## Al4GeO10Si (space group Amm2, no. 38), substitutional nitrogen impurity at the oxygen site (N_O) (site 4 of 6), 1 in 30
DFT-r2SCAN results
remark: doubtful
calculated max. energy gap near EF: 2.283 eV

## Cd4HgSTe4 (space group R3m)
DFT-HSE06 results
calculated max. energy gap near EF: 0.731 eV
calculated highest occupied to lowest unoccupied eigenvalue gap: 0.731 eV

## Pt4S10Sn (space group C2/m, no. 12), neutral sulfur vacancy (V_S) (site 4 of 5), 30-atom cell
HSE06+D3(BJ) results
calculated max. energy gap near EF: 0.934 eV
calculated highest occupied to lowest unoccupied eigenvalue gap: 0.934 eV

## S2Se3TeZr3, neutral zirconium vacancy (V_Zr) (next to 1 S, 4 Se and 1 Te) in a sheet, 27-atom cell
DFT-HSE06 results
calculated max. energy gap near EF: 1.600 eV
calculated highest occupied to lowest unoccupied eigenvalue gap: 1.600 eV